Formula  Symmetry  Functional  Result
Co2 Ir1 V1  P4/mmm  r2SCAN  average Bader volume of V 8.8 Å³; average Bader volume of Co 10.9 Å³; average Bader volume of Ir 17.4 Å³
V2RuGe  Ama2  r2SCAN  average Bader volume of V 10.3 Å³; average Bader volume of Ru 16.9 Å³; average Bader volume of Ge 15.5 Å³
Mn1 Nb1 Ni4  C2/m  r2SCAN  average Bader volume of Nb 12.6 Å³; average Bader volume of Mn 10.8 Å³; average Bader volume of Ni 12.3 Å³
At2 Ca2 Se1  R-3m  r²SCAN+rVV10  average Bader volume of Ca 14.4 Å³; average Bader volume of Se 40.5 Å³; average Bader volume of At 53.3 Å³
F18 P2 Sr1 Xe3  C2/m  r²SCAN+rVV10  average Bader volume of Sr 15.6 Å³; average Bader volume of P 2.2 Å³; average Bader volume of Xe 32.0 Å³; average Bader volume of F 14.3 Å³
Ba7MnFe6F34  C2/m  r²SCAN+U  average Bader volume of Ba 23.6 Å³; average Bader volume of Mn 10.4 Å³; average Bader volume of Fe 7.2 Å³; average Bader volume of F 14.8 Å³
Mn1 O6 Pd1  P1  r²SCAN+rVV10  average Bader volume of Mn 6.2 Å³; average Bader volume of Pd 10.7 Å³; average Bader volume of O 12.5 Å³
Co1 Cs1 H6 K2  R-3  r2SCAN  average Bader volume of Cs 35.7 Å³; average Bader volume of K 21.3 Å³; average Bader volume of Co 12.8 Å³; average Bader volume of H 10.5 Å³
NaDy(SO4)2·H2O  P3121  r2SCAN  average Bader volume of Na 8.6 Å³; average Bader volume of Dy 12.7 Å³; average Bader volume of H 2.2 Å³; average Bader volume of S 3.4 Å³; average Bader volume of O 15.1 Å³
Cl6 Hg1 In1 U1  P-31c  r²SCAN+rVV10  average Bader volume of Hg 40.5 Å³; average Bader volume of In 33.3 Å³; average Bader volume of U 17.6 Å³; average Bader volume of Cl 33.6 Å³
K2TlCeS4  P2/m  r²SCAN+rVV10  average Bader volume of K 21.0 Å³; average Bader volume of Tl 21.6 Å³; average Bader volume of Ce 19.6 Å³; average Bader volume of S 32.4 Å³
C1 Fe6 N1  R-3  r2SCAN  average Bader volume of Fe 10.7 Å³; average Bader volume of C 8.8 Å³; average Bader volume of N 8.6 Å³